Relaxed structures from a DFT study of Ni on Si's site in SiGe (F-43m)

They can include metastable forms and reference structures, such as a clean host or a free molecule. Learned potentials proposed many of the starting structures, and made any amorphous part.

A periodic cell (Ge128NiSi127), relaxed in r2SCAN:
256
Lattice="-11.0934 11.0934 11.0934 11.0934 -11.0934 11.0934 11.0934 11.0934 -11.0934" pbc="T T T"
Ge 11.093 11.089 -8.325
Si 6.934 9.704 -6.931
Si 12.479 9.698 -6.942
Ge 11.094 8.305 -5.56
Ge 8.329 11.09 -5.554
Ge 5.543 8.324 -5.539
Ge 5.547 13.866 -5.538
Si 6.933 6.934 -4.159
Si 12.48 6.897 -4.196
Si 9.714 9.699 -4.169
Si 6.95 12.483 -4.166
Si 4.149 4.168 -4.147
Si 4.162 9.717 -4.145
Si 4.156 15.243 -4.14
Ge 2.767 2.777 -2.762
Ge 11.094 5.533 -2.788
Ge 16.637 5.542 -2.781
Ge 5.543 5.554 -2.769
Ge 8.331 8.314 -2.779
Ge 13.862 8.296 -2.797
Ge 5.574 11.092 -2.777
Ge 2.771 19.399 -2.76
Ge 2.771 8.375 -2.718
Ge 2.776 13.852 -2.739
Si 4.155 1.387 -1.38
Si 1.385 4.168 -1.377
Si 6.934 4.162 -1.389
Si 12.479 4.151 -1.395
Si 4.162 6.948 -1.376
Si 9.714 6.924 -1.394
Si 15.242 6.921 -1.395
Si 6.953 9.704 -1.389
Si 12.479 9.692 -1.401
Si 4.207 12.482 -1.379
Si 4.157 18.008 -1.377
Si 1.386 20.791 -1.377
Si 1.403 9.803 -1.29
Si 1.371 15.158 -1.29
Ge 2.773 -0.005 0.005
Ge 8.318 0 -0.002
Ge 13.866 0.005 -0.004
Ge -0.001 2.777 0.005
Ge 5.547 2.775 0
Ge 11.093 2.768 -0.004
Ge 16.641 2.773 -0.002
Ge 8.329 5.539 -0.003
Ge 13.861 5.536 -0.004
Ge 2.773 5.559 0.006
Ge 5.574 8.316 -0.001
Ge 11.098 8.31 -0.005
Ge -0.003 8.354 0.015
Ge 8.338 11.091 -0.002
Ge 5.594 13.878 -0.012
Ge 2.776 16.607 0.014
Ge -0.001 19.401 0.006
Ge 2.842 11.219 0.124
Ge -0.065 13.743 0.128
Si 9.711 -1.38 1.386
Si 15.248 -1.38 1.388
Si 1.386 1.386 1.387
Si 6.933 1.386 1.387
Si 12.479 1.386 1.387
Si 18.026 1.386 1.387
Si -1.39 4.166 1.388
Si 4.162 4.166 1.386
Si 9.71 4.153 1.388
Si 15.248 4.153 1.386
Si 6.95 6.927 1.39
Si 12.479 6.923 1.387
Si 1.386 6.954 1.387
Si 4.206 9.715 1.389
Si 9.719 9.7 1.386
Ni 1.386 12.475 1.388
Si 6.958 12.48 1.387
Si 4.207 15.246 1.383
Si 1.386 18.006 1.387
Ge -0.072 11.218 2.65
Ge 2.839 13.744 2.646
Ge 8.329 -2.766 2.777
Ge 13.861 -2.763 2.778
Ge 5.547 -0.003 2.774
Ge 11.093 0.005 2.778
Ge 16.64 0 2.776
Ge -2.775 2.775 2.773
Ge 2.773 2.777 2.769
Ge 8.318 2.773 2.776
Ge 13.866 2.768 2.778
Ge 11.098 5.536 2.777
Ge 16.629 5.539 2.777
Ge -0.001 5.559 2.767
Ge 5.547 5.555 2.773
Ge 8.339 8.31 2.777
Ge 13.86 8.31 2.778
Ge 2.775 8.354 2.759
Ge 5.593 11.082 2.785
Ge -0.004 16.607 2.759
Ge -2.775 19.405 2.773
Ge 2.773 19.401 2.767
Si -1.39 6.948 4.149
Si 4.156 6.953 4.15
Si 1.369 9.803 4.064
Si 4.204 12.478 4.15
Si 1.401 15.158 4.064
Si 4.162 18.012 4.149
Si 9.714 -4.151 4.168
Si 15.242 -4.148 4.169
Si 6.934 -1.389 4.163
Si 12.479 -1.378 4.169
Si -1.383 1.387 4.153
Si 4.155 1.385 4.154
Si 9.704 1.388 4.167
Si 15.255 1.385 4.167
Si -4.162 4.162 4.163
Si 1.387 4.168 4.151
Si 6.931 4.162 4.162
Si 12.48 4.151 4.169
Si 9.716 6.921 4.168
Si 15.244 6.924 4.168
Si 6.965 9.697 4.17
Si 12.479 9.692 4.175
Si -1.435 12.482 4.153
Si -1.385 18.008 4.151
Ge 5.543 -2.781 5.543
Ge 2.768 -0.004 5.536
Ge 0.005 2.777 5.536
Ge 5.537 2.776 5.541
Ge -2.771 5.554 5.543
Ge 2.771 5.561 5.533
Ge 5.551 8.324 5.543
Ge 0.001 8.375 5.492
Ge 2.775 11.108 5.512
Ge -0.004 13.852 5.512
Ge 5.573 13.868 5.55
Ge -2.78 16.636 5.543
Ge 2.771 16.585 5.492
Ge 8.332 -5.541 5.552
Ge 13.861 -5.523 5.571
Ge 11.094 -2.76 5.562
Ge 8.319 0 5.556
Ge 13.866 0.006 5.559
Ge 11.093 2.767 5.559
Ge 8.322 5.542 5.555
Ge 13.864 5.533 5.562
Ge 11.097 8.296 5.571
Ge -2.803 11.092 5.551
Ge 8.339 11.089 5.557
Si 9.714 -6.926 6.943
Si 6.934 -4.161 6.933
Si 4.149 -1.395 6.921
Si 1.386 1.386 6.924
Si 6.916 1.384 6.929
Si 9.704 4.149 6.949
Si -1.377 4.168 6.921
Si 4.151 4.168 6.924
Si -4.161 6.934 6.933
Si 6.932 6.932 6.934
Si 1.385 6.969 6.897
Si -6.942 9.699 6.943
Si -1.39 9.717 6.919
Si 4.156 9.717 6.914
Si 9.716 9.698 6.946
Si -4.179 12.483 6.94
Si 1.386 12.48 6.913
Si 6.95 12.477 6.939
Si -1.384 15.243 6.914
Si 4.162 15.242 6.919
Si 12.48 -4.124 6.97
Si 9.709 -1.377 6.953
Si 12.48 1.386 6.954
Si 12.479 6.897 6.97
Ge 8.329 -8.317 8.327
Ge 11.095 -5.532 8.334
Ge 8.314 -2.769 8.325
Ge 0.005 -0.005 8.311
Ge 5.526 -0.004 8.31
Ge -2.754 2.777 8.31
Ge 2.767 2.778 8.311
Ge 8.293 2.775 8.318
Ge -5.542 5.542 8.324
Ge 0.004 5.57 8.296
Ge 5.534 5.552 8.315
Ge -2.771 8.324 8.312
Ge 2.771 8.333 8.305
Ge 8.322 8.312 8.324
Ge -5.557 11.09 8.327
Ge -0.001 11.099 8.308
Ge 5.547 11.094 8.311
Ge -2.775 13.866 8.311
Ge 2.772 13.86 8.308
Ge 11.09 0.015 8.355
Ge 11.095 5.492 8.375
Si 9.71 -9.708 9.713
Si 6.934 -6.931 9.705
Si 9.71 -4.141 9.717
Si 6.9 -1.397 9.697
Si -1.375 1.386 9.7
Si 4.147 1.387 9.701
Si 9.662 1.384 9.718
Si -4.127 4.17 9.697
Si 1.386 4.174 9.692
Si 6.912 4.162 9.705
Si -1.377 6.945 9.699
Si 4.151 6.943 9.699
Si 9.703 6.918 9.718
Si -4.162 9.704 9.705
Si 1.386 9.716 9.698
Si 6.931 9.705 9.704
Si -1.39 12.479 9.7
Si 4.162 12.481 9.7
Ge 8.319 -5.538 11.094
Ge 5.526 -2.784 11.09
Ge 2.767 -0.007 11.087
Ge 8.272 -0.012 11.083
Ge 0.005 2.78 11.087
Ge 5.527 2.775 11.092
Ge -2.754 5.557 11.09
Ge 2.767 5.556 11.089
Ge 8.291 5.55 11.093
Ge -5.546 8.311 11.094
Ge 0.005 8.33 11.09
Ge 5.536 8.327 11.091
Ge 8.318 11.091 11.093
Si 6.915 -4.166 12.477
Si 4.147 -1.393 12.481
Si 9.659 -1.38 12.478
Si 1.386 1.387 12.48
Si 6.907 1.386 12.481
Si -1.375 4.166 12.481
Si 4.147 4.166 12.48
Si 9.659 4.152 12.484
Si -4.143 6.939 12.477
Si 1.386 6.943 12.48
Si 6.915 6.939 12.483
Si -6.932 9.7 12.481
Si 9.704 9.7 12.479
Ge 8.291 -2.778 13.868
Ge 0.005 -0.007 13.874
Ge 5.527 -0.002 13.869
Ge -2.755 2.775 13.868
Ge 2.767 2.78 13.874
Ge 8.271 2.785 13.879
Ge -5.519 5.551 13.868
Ge 0.005 5.556 13.872
Ge 5.526 5.557 13.871
Si 6.912 -1.39 15.256
Si -1.375 1.387 15.26
Si 4.147 1.386 15.26
Si -4.14 4.162 15.256
Si 1.386 4.175 15.268
Si 6.899 4.17 15.264
Ge 5.534 -2.779 16.646
Ge 2.767 -0.005 16.65
Ge 0.005 2.778 16.65
Ge 5.526 2.777 16.651
Si 1.386 1.386 18.036
Ge 0.004 -0.004 19.424

A periodic cell (Ge128NiSi127, net moment 2 μB), relaxed in HSE06:
256
Lattice="-11.1025 11.1025 11.1025 11.1025 -11.1025 11.1025 11.1025 11.1025 -11.1025" pbc="T T T"
Si 9.712 9.714 -9.714
Ge 8.325 8.326 -8.327
Ge 11.098 11.102 -8.327
Si 9.715 6.939 -6.941
Ge 13.882 5.553 -5.555
Ge 11.102 8.328 -5.553
Ge 8.325 11.104 -5.553
Ge 5.55 13.876 -5.548
Si 6.937 6.939 -4.167
Si 12.494 6.942 -4.168
Si 4.161 9.714 -4.163
Si 9.714 9.717 -4.167
Si 6.939 12.486 -4.159
Si 4.164 15.265 -4.16
Ge 5.551 5.549 -2.781
Ge 11.108 5.552 -2.784
Ge 2.774 8.327 -2.776
Ge 8.327 8.327 -2.782
Ge 5.55 11.094 -2.769
Ge 11.099 11.102 -2.774
Ge 2.776 13.876 -2.773
Ge 8.325 13.876 -2.772
Si 9.715 1.391 -1.391
Si 6.939 4.162 -1.393
Si 12.499 4.167 -1.399
Si 4.164 6.933 -1.388
Si 9.72 6.943 -1.401
Si 1.387 9.714 -1.388
Si 6.941 9.7 -1.379
Si 4.164 12.485 -1.384
Si 9.711 12.487 -1.384
Si 1.397 15.264 -1.377
Si 1.387 20.816 -1.388
Ge 2.773 0.001 -0.002
Ge 8.324 0.012 0.001
Ge 13.877 0 0
Ge 5.543 2.766 -0.02
Ge 11.115 2.775 -0.016
Ge 16.654 2.774 -0.004
Ge 2.768 5.549 -0.009
Ge 8.339 5.552 -0.018
Ge 13.881 5.553 -0.004
Ge 0.002 8.325 0
Ge 5.554 8.302 0.013
Ge 11.103 8.325 -0.002
Ge 2.779 11.093 0.004
Ge 8.326 11.095 0.004
Ge 0.002 13.875 0.002
Ge 5.551 13.875 0.002
Ge 2.782 16.656 0.008
Ge 0.001 19.431 0.004
Si 4.166 -1.377 1.391
Si 9.708 -1.375 1.391
Si 15.263 -1.386 1.389
Si 1.379 1.384 1.383
Si 6.934 1.413 1.391
Si 12.489 1.394 1.387
Si 18.04 1.388 1.387
Si 4.151 4.139 1.372
Si 9.732 4.173 1.366
Si 15.267 4.163 1.385
Si 1.39 6.931 1.389
Si 6.953 6.896 1.407
Si 12.494 6.939 1.386
Si -1.386 9.712 1.388
Si 4.171 9.698 1.394
Si 9.711 9.703 1.391
Si 1.392 12.484 1.39
Si 6.937 12.485 1.39
Si -1.385 15.265 1.39
Si 4.168 15.265 1.393
Si 1.391 18.044 1.391
Ge 2.778 -2.769 2.777
Ge 8.323 -2.766 2.778
Ge 13.865 -2.762 2.776
Ge 5.549 0.021 2.779
Ge 11.074 0.036 2.777
Ge 16.652 0.001 2.776
Ge 2.765 2.766 2.773
Ge 13.878 2.779 2.776
Ge 8.274 2.882 2.754
Ge 5.591 5.437 2.776
Ge -0.003 5.547 2.776
Ge 11.105 5.555 2.773
Ge -2.776 8.326 2.775
Ge 2.803 8.289 2.779
Ge 8.331 8.306 2.784
Ge 0.012 11.088 2.776
Ge 5.555 11.093 2.779
Ge 11.099 11.095 2.777
Ge -2.771 13.875 2.776
Ge 2.778 13.875 2.777
Ge 8.323 13.875 2.778
Ge 0.003 16.654 2.776
Si 4.166 -4.158 4.163
Si 9.711 -4.157 4.163
Si 15.257 -4.156 4.163
Si 1.386 -1.385 4.162
Si 6.936 -1.373 4.162
Si 12.472 -1.366 4.164
Si 18.04 -1.387 4.163
Si -1.39 1.39 4.163
Si 4.163 1.406 4.173
Si 15.265 1.389 4.164
Si 9.667 1.452 4.16
Si -4.165 4.163 4.164
Si 1.386 4.161 4.163
Ni 6.954 4.16 4.202
Si 12.49 4.166 4.163
Si -1.39 6.938 4.163
Si 4.207 6.875 4.174
Si 9.714 6.92 4.178
Si 15.266 6.937 4.163
Si -4.164 9.714 4.162
Si 1.405 9.692 4.166
Si 6.941 9.7 4.164
Si -1.38 12.482 4.163
Si 4.165 12.484 4.163
Si 9.711 12.485 4.163
Si -4.164 15.266 4.162
Si 1.391 15.265 4.163
Ge 13.872 -5.548 5.549
Ge 5.552 -2.766 5.55
Ge 16.651 -2.775 5.549
Ge 8.312 0.031 5.546
Ge 5.538 2.852 5.518
Ge 8.323 5.503 5.536
Ge -2.775 11.101 5.549
Ge 0.004 13.875 5.549
Ge 5.552 13.875 5.549
Ge -2.775 16.653 5.549
Ge 8.325 -5.548 5.551
Ge 11.095 -2.764 5.551
Ge 2.772 0.006 5.552
Ge 13.875 0.004 5.552
Ge -0.003 2.776 5.553
Ge 11.096 2.787 5.555
Ge 2.772 5.542 5.562
Ge 13.879 5.55 5.553
Ge -2.777 5.551 5.553
Ge -0.001 8.323 5.552
Ge 5.565 8.302 5.554
Ge 11.106 8.322 5.553
Ge 2.782 11.092 5.551
Ge 8.325 11.094 5.551
Si 6.939 -4.157 6.937
Si 12.485 -4.158 6.937
Si 4.164 -1.378 6.937
Si 9.706 -1.369 6.932
Si 1.384 1.389 6.943
Si 6.923 1.432 6.916
Si 12.487 1.392 6.938
Si -1.391 4.163 6.942
Si -4.165 6.94 6.941
Si 1.384 6.938 6.941
Si 6.955 6.913 6.936
Si 12.494 6.938 6.943
Si -1.389 9.715 6.938
Si 4.169 9.699 6.935
Si 9.714 9.706 6.939
Si -4.164 12.491 6.935
Si 1.392 12.485 6.936
Si 6.938 12.485 6.937
Si -1.385 15.265 6.935
Si 4.167 15.267 6.934
Si 4.145 4.157 6.962
Si 9.727 4.175 6.956
Ge 5.552 -5.549 8.323
Ge 11.098 -5.549 8.322
Ge 2.777 -2.771 8.325
Ge 8.325 -2.765 8.322
Ge 5.549 0.021 8.317
Ge 11.1 0.005 8.326
Ge 2.758 2.773 8.346
Ge 8.326 2.783 8.324
Ge 5.549 5.549 8.328
Ge -5.551 5.552 8.33
Ge -0.004 5.552 8.331
Ge 11.116 5.555 8.343
Ge -8.324 8.327 8.328
Ge -2.777 8.33 8.329
Ge 2.775 8.323 8.328
Ge 8.328 8.318 8.329
Ge -5.552 11.1 8.32
Ge 0.001 11.102 8.324
Ge 5.552 11.094 8.324
Ge 11.1 11.099 8.325
Ge -2.775 13.879 8.321
Ge 2.782 13.876 8.319
Ge 8.324 13.876 8.323
Si 6.938 -6.939 9.711
Si 12.484 -6.944 9.707
Si 4.165 -4.16 9.711
Si 9.713 -4.159 9.711
Si 1.387 -1.387 9.714
Si 6.938 -1.376 9.708
Si 4.16 1.39 9.72
Si 9.712 1.391 9.714
Si -4.165 4.163 9.718
Si 1.375 4.165 9.727
Si 6.938 4.164 9.717
Si -6.937 6.942 9.719
Si -1.391 6.943 9.718
Si 4.163 6.937 9.717
Si 9.718 6.938 9.721
Si -4.166 9.721 9.716
Si 1.387 9.715 9.715
Si 6.938 9.71 9.715
Si -6.947 12.484 9.7
Si 4.164 12.487 9.711
Si 9.711 12.488 9.711
Ge 11.096 -8.328 11.098
Ge 8.325 -5.549 11.098
Ge 5.551 -2.769 11.097
Ge 2.773 -0.001 11.105
Ge 8.328 0.002 11.103
Ge -0.009 2.774 11.111
Ge 5.55 2.777 11.105
Ge 8.327 5.549 11.105
Ge -2.778 5.553 11.105
Ge 2.771 5.554 11.106
Ge -5.552 8.334 11.106
Ge -0.004 8.334 11.106
Ge 5.549 8.326 11.105
Ge 8.325 11.101 11.102
Si 9.712 -6.938 12.487
Si 6.938 -4.161 12.486
Si 4.164 -1.387 12.491
Si 1.383 1.385 12.493
Si 6.939 1.388 12.491
Si -1.394 4.164 12.496
Si 4.159 4.163 12.492
Si -4.164 6.944 12.492
Si 1.382 6.944 12.493
Si 6.937 6.938 12.492
Ge 8.325 -8.326 13.877
Ge 5.551 -5.551 13.875
Ge 2.777 -2.776 13.877
Ge 5.551 0 13.878
Ge 2.771 2.775 13.879
Ge -5.549 5.554 13.881
Ge -0.005 5.554 13.88
Ge 5.546 5.554 13.878
Si 1.389 -1.391 15.265
Si 4.162 1.388 15.264
Si -4.164 4.163 15.267
Si 1.383 4.164 15.265
Ge 5.551 -2.778 16.652
Ge 2.775 -0.001 16.652
Ge -0.005 2.774 16.651
Ge 5.549 2.776 16.652
Si 4.163 -1.39 18.038
Si 1.382 1.385 18.036
Si -1.391 4.163 18.039
Si 4.159 4.165 18.037
Ge 2.769 2.774 19.421

A periodic cell (Ge128NiSi127), relaxed in HSE06:
256
Lattice="-11.1025 11.1025 11.1025 11.1025 -11.1025 11.1025 11.1025 11.1025 -11.1025" pbc="T T T"
Ge 11.101 11.098 -8.333
Si 6.941 9.711 -6.936
Si 12.488 9.705 -6.949
Ge 11.104 8.31 -5.565
Ge 8.337 11.099 -5.559
Ge 5.548 8.332 -5.542
Ge 5.551 13.878 -5.541
Si 6.939 6.94 -4.162
Si 12.492 6.897 -4.205
Si 9.723 9.706 -4.173
Si 6.958 12.494 -4.169
Si 4.151 4.173 -4.148
Si 4.166 9.727 -4.146
Si 4.159 15.256 -4.141
Ge 2.769 2.78 -2.763
Ge 11.104 5.537 -2.792
Ge 16.65 5.546 -2.785
Ge 5.548 5.56 -2.77
Ge 8.339 8.321 -2.781
Ge 13.872 8.299 -2.803
Ge 5.583 11.101 -2.779
Ge 2.773 19.413 -2.761
Ge 2.773 8.391 -2.711
Ge 2.777 13.863 -2.738
Si 4.158 1.389 -1.38
Si 1.386 4.173 -1.377
Si 6.941 4.166 -1.391
Si 12.488 4.153 -1.397
Si 9.723 6.929 -1.396
Si 15.253 6.924 -1.397
Si 4.166 6.956 -1.375
Si 6.963 9.712 -1.39
Si 12.49 9.697 -1.405
Si 4.221 12.501 -1.384
Si 4.159 18.019 -1.378
Si 1.389 20.807 -1.377
Si 1.408 9.825 -1.277
Si 1.368 15.155 -1.277
Ge 2.776 -0.005 0.006
Ge 13.878 0.006 -0.004
Ge -0.001 2.78 0.006
Ge 5.553 2.778 0
Ge 11.101 2.769 -0.004
Ge 16.655 2.776 -0.003
Ge 8.337 5.544 -0.003
Ge 13.871 5.539 -0.004
Ge 2.775 5.565 0.007
Ge 5.582 8.323 -0.002
Ge 11.109 8.316 -0.005
Ge -0.002 8.364 0.016
Ge 8.349 11.101 -0.001
Ge 5.61 13.893 -0.015
Ge 2.777 16.617 0.015
Ge -0.001 19.415 0.007
Ge 2.874 11.238 0.134
Ge -0.095 13.743 0.137
Si 9.719 -1.381 1.387
Si 15.261 -1.381 1.389
Si 1.387 1.388 1.388
Si 6.939 1.388 1.388
Si 12.49 1.387 1.388
Si 18.041 1.388 1.388
Si -1.391 4.171 1.389
Si 4.166 4.171 1.387
Si 9.719 4.156 1.389
Si 15.261 4.156 1.387
Si 6.958 6.933 1.392
Si 12.49 6.928 1.388
Si 1.387 6.961 1.388
Si 4.22 9.719 1.399
Si 9.729 9.707 1.388
Ni 1.387 12.486 1.389
Si 6.969 12.49 1.388
Si 4.22 15.261 1.376
Si 1.387 18.019 1.388
Ge -0.1 11.237 2.642
Ge 2.871 13.744 2.639
Ge 8.337 -2.769 2.779
Ge 13.871 -2.763 2.781
Ge 5.553 -0.003 2.776
Ge 11.101 0.006 2.781
Ge 16.655 -0.001 2.779
Ge -2.778 2.778 2.776
Ge 2.776 2.78 2.77
Ge 8.324 2.776 2.779
Ge 13.878 2.769 2.781
Ge 11.108 5.539 2.781
Ge 16.642 5.544 2.779
Ge -0.001 5.565 2.769
Ge 5.551 5.562 2.776
Ge 8.35 8.314 2.781
Ge 13.871 8.316 2.781
Ge 2.776 8.364 2.76
Ge 5.609 11.087 2.791
Ge -0.002 16.617 2.761
Ge -2.777 19.419 2.776
Ge 2.775 19.415 2.769
Si 1.367 9.825 4.053
Si 1.407 15.155 4.053
Si 9.723 -4.154 4.173
Si 15.253 -4.149 4.173
Si 6.941 -1.39 4.167
Si 12.488 -1.377 4.174
Si -1.384 1.389 4.156
Si 4.159 1.386 4.157
Si 9.711 1.389 4.171
Si 15.268 1.386 4.171
Si -4.166 4.166 4.167
Si 1.389 4.173 4.153
Si 6.936 4.167 4.166
Si 12.491 4.153 4.174
Si 9.726 6.924 4.173
Si 15.256 6.929 4.172
Si -1.392 6.955 4.152
Si 4.158 6.961 4.154
Si 6.978 9.702 4.177
Si 12.489 9.697 4.181
Si -1.447 12.501 4.161
Si 4.218 12.479 4.158
Si -1.384 18.019 4.154
Si 4.166 18.025 4.152
Ge 5.548 -2.785 5.546
Ge 2.769 -0.005 5.539
Ge 0.006 2.78 5.539
Ge 5.541 2.779 5.545
Ge -2.773 5.56 5.547
Ge 2.773 5.568 5.537
Ge 5.558 8.331 5.548
Ge 0.001 8.391 5.488
Ge 2.776 11.118 5.514
Ge -0.002 13.863 5.514
Ge -2.783 16.65 5.548
Ge 2.773 16.59 5.488
Ge 8.339 -5.546 5.557
Ge 13.872 -5.523 5.58
Ge 11.104 -2.762 5.568
Ge 8.326 0 5.562
Ge 13.878 0.006 5.565
Ge 11.102 2.769 5.565
Ge 8.33 5.546 5.561
Ge 13.876 5.537 5.568
Ge 11.107 8.299 5.58
Ge -2.808 11.1 5.556
Ge 8.35 11.098 5.564
Ge 5.581 13.879 5.554
Si 9.723 -6.931 6.949
Si 6.939 -4.165 6.938
Si 4.151 -1.398 6.925
Si 1.387 1.388 6.928
Si 6.92 1.384 6.934
Si -1.376 4.173 6.925
Si 4.154 4.172 6.929
Si -4.165 6.94 6.938
Si 6.938 6.938 6.941
Si 1.385 6.981 6.897
Si -6.949 9.706 6.95
Si -1.392 9.727 6.923
Si 4.158 9.724 6.917
Si -4.184 12.494 6.946
Si 1.387 12.49 6.917
Si 6.957 12.487 6.945
Si -1.384 15.256 6.917
Si 4.166 15.254 6.922
Si 12.492 -4.122 6.981
Si 9.719 -1.378 6.962
Si 12.49 1.388 6.962
Si 9.711 4.151 6.956
Si 12.488 6.897 6.981
Si 9.726 9.705 6.954
Ge 8.336 -8.324 8.334
Ge 11.104 -5.535 8.342
Ge 8.319 -2.772 8.331
Ge 0.006 -0.006 8.317
Ge 5.527 -0.005 8.315
Ge -2.752 2.78 8.315
Ge 2.768 2.781 8.317
Ge 8.296 2.777 8.325
Ge -5.545 5.547 8.331
Ge 0.005 5.579 8.299
Ge 5.538 5.556 8.322
Ge -2.773 8.332 8.318
Ge 2.773 8.341 8.311
Ge 8.33 8.317 8.332
Ge -5.563 11.099 8.335
Ge -0.001 11.109 8.313
Ge 5.551 11.103 8.317
Ge -2.777 13.878 8.317
Ge 2.775 13.871 8.313
Ge 11.101 0.015 8.365
Ge 11.104 5.487 8.391
Si 9.718 -9.716 9.722
Si 6.941 -6.936 9.713
Si 9.719 -4.141 9.725
Si 6.899 -1.401 9.702
Si -1.374 1.387 9.708
Si 4.148 1.388 9.708
Si 9.659 1.376 9.721
Si -4.124 4.176 9.702
Si 1.387 4.181 9.698
Si 6.915 4.165 9.713
Si 4.154 6.949 9.706
Si 9.711 6.922 9.727
Si -1.376 6.954 9.705
Si -4.166 9.711 9.713
Si 1.389 9.725 9.705
Si 6.936 9.712 9.712
Si -1.391 12.489 9.708
Si 4.166 12.491 9.708
Ge 8.326 -5.541 11.103
Ge 5.527 -2.788 11.098
Ge 2.768 -0.008 11.095
Ge 8.268 -0.015 11.088
Ge 0.007 2.784 11.095
Ge 5.528 2.777 11.101
Ge -2.752 5.563 11.098
Ge 2.768 5.562 11.097
Ge 8.296 5.554 11.101
Ge -5.551 8.316 11.103
Ge 0.006 8.339 11.098
Ge 5.54 8.334 11.1
Ge -2.778 11.102 11.1
Ge 8.324 11.099 11.102
Si 6.919 -4.17 12.487
Si 4.148 -1.395 12.491
Si 9.656 -1.384 12.48
Si 1.387 1.388 12.491
Si 6.908 1.388 12.491
Si -1.374 4.171 12.491
Si 4.148 4.171 12.49
Si 9.658 4.158 12.502
Si -4.145 6.945 12.487
Si 1.387 6.95 12.491
Si 6.919 6.944 12.494
Si -6.937 9.707 12.492
Si 9.711 9.707 12.489
Ge 8.294 -2.78 13.88
Ge 0.007 -0.008 13.887
Ge 5.528 -0.002 13.88
Ge -2.754 2.777 13.88
Ge 2.768 2.784 13.887
Ge 8.267 2.79 13.894
Ge -5.521 5.554 13.88
Ge 0.006 5.562 13.884
Ge 5.527 5.563 13.883
Si 6.914 -1.39 15.268
Si -1.374 1.388 15.274
Si 4.148 1.387 15.274
Si -4.14 4.165 15.268
Si 1.388 4.181 15.284
Si 6.898 4.176 15.279
Ge 5.537 -2.781 16.66
Ge 2.768 -0.006 16.665
Ge 0.006 2.781 16.665
Ge 5.527 2.78 16.667
Si 1.387 1.388 18.053
Ge 0.005 -0.005 19.442
